DFT results

formula & symmetry & case & functional & remark & electron work function [eV] \\
\hline
Hf2ZnSi & - & (010) film, about 9 Å thick (on the ordered crystal's own axes) & HSE03 & - & 3.99 \\
ZrTi$_{2}$Sn$_{2}$S$_{10}$ & - & Bi$_\text{S}$ (next to 3 Ti) in a sheet, 1 out of 30 & LDA & doubtful & 5.61 \\
orthorhombic NbW$_{2}$ (010) & No. 65 & d$_{slab}$ = 13.5 Å & HSE & - & 4.65 \\
BaHfAs2 & P63/mmc & (11-20) surface, 10.0 Å film & LDA & - & 3.51 \\